First-principles data

When IrSi3P3 (space group Cmc21) is calculated with r2SCAN meta-GGA, the calculated density is 5.23 g/cc and the E_coh is 4.95 eV per atom.